Calculated properties

## low-density amorphous structure of InGaZnO₄ at 5.24 grams per cubic centimetre, Ga atom (bonded to 4 O at 1.82 to 1.87 Å) (the lower in coupling of 2 such), defect-free quenched configuration #6
r2SCAN results
remark: such values missed their lab check; a learned potential made the glass
gallium-71 quadrupolar coupling C_Q: 12.6 MHz
electric field gradient asymmetry parameter: 0.35